Crystal & Symmetry & Method & Remark & Energy of mixing from Y2AlN3 and Y2GaN3 in the Immm structure [meV/atom] \\
\hline
GaAlY4N6 & No. 12 & HSE06 & doubtful: it includes the strain energy of another functional's geometry & -5.726 \\